{"compound": "As2 Se3 V3", "space_group": "Cm, No. 8", "method": "r²SCAN+rVV10", "E_f [eV atom⁻¹]": -0.70}
{"compound": "Al1 N1 Zn1", "space_group": "R3m, No. 160", "method": "r²SCAN", "density ρ [g/cm3]": 4.67, "energy above the convex hull of competing phases [meV/atom]": 158, "cohesion energy [eV atom⁻¹]": 4.21, "total density of states (TDOS) at EF [per eV per atom]": 0.13}
{"compound": "Co3 Fe2 Sn1", "space_group": "C2/m, No. 12", "method": "PBEsol+DMFT at 600 K with a fixed double counting, paramagnetic", "band gap of the paramagnetic state from DMFT [eV]": 0.0, "maximum instantaneous local moment along a single axis (DMFT) [μ_B]": 2.49, "max. long-lived local moment mz (DMFT, PM phase) [μ_B]": 2.13}
{"compound": "Cr2GaN", "space_group": "P63/mmc", "system": "j: 0.5, double counting: fixed, bands: r2scan, kelvin: 600", "method": "r²SCAN+DMFT at 600 K with J = 0.5 eV and a fixed double counting, paramagnetic", "band gap of the paramagnetic state from DMFT [eV]": 0.0, "max. long-lived local moment mz (DMFT, PM phase) [μ_B]": 0.85, "maximum instantaneous local moment along a single axis (DMFT) [μ_B]": 2.07}
{"compound": "Al6 Ba3 La6 O35 Re4 Sr6", "space_group": "C2/m, No. 12", "method": "HSE", "theoretical lowest direct bandgap [eV]": 2.46}
{"compound": "Ba1 Li4 Te3", "space_group": "R-3m, No. 166", "system": "compare: mixture", "method": "BEEF-vdW", "energy of formation ΔEf at the BEEF-vdW level [eV atom⁻¹]": -1.239, "σ(ΔEf) over the BEEF-vdW ensemble [eV atom⁻¹]": 0.111, "ensemble spread of the energy of decomposition into competing phases [meV/atom]": 9, "ensemble probability of stability against decomposition into its competing phases [%]": 4}
{"compound": "As2 Au2 Ca1 Sr1", "space_group": "Pmma, No. 51", "method": "r²SCAN with spin-orbit coupling", "r2SCAN+SOC band gap [eV]": 0.00}
{"compound": "TiSi2N4", "space_group": "P21/m", "method": "r²SCAN", "density ρ [g/cm3]": 3.30, "energy above the convex hull of competing phases [meV/atom]": 123, "cohesion energy [eV atom⁻¹]": 6.04}